{"compound": "adsorbate-free Mo (110) facet", "system": "surface Mo atom (bonded to H and 10 Mo, and to Si of the adsorbate; level with the adsorbate-free surface's top heavy atom; one of 4 alike) beside intact adsorbed Si2H6, surface concentration Γ = 0.89 nm⁻²", "method": "PBEsol ΔSCF on r2SCAN+rVV10 geometries", "remark": "its lab check passed, but had no case like this; partly dissociated, with a bond stretched by over 18%; at best metastable, as a reacted form is lower", "EB(Mo 3d5/2) (EF = 0, calibrated to one experimental line) [eV]": 227.62, "ΔBE(Mo 3d5/2) vs. the substrate peak [eV]": -0.28}